{"formula": "ordered W0.75Mo0.25", "sg": "P2/m, #10", "case": "neutral molybdenum vacancy, supercell of 32 atoms", "xc": "DFT (PBEsol)", "mean outward shift of the defect site's first shell of neighbours [Å]": -0.016, "largest shift of a host atom [Å]": 0.030}